With DFT-r2SCAN, we obtain for ZnNiSb2 in P-3m1 a density of 7.756 g/cm³, a mean distance to the nearest neighbour of 2.605 Å, a lattice constant a of 4.222 Å, a lattice constant c of 5.099 Å and a mean distance from the Zn site to its 8 nearest neighbours of 2.777 Å.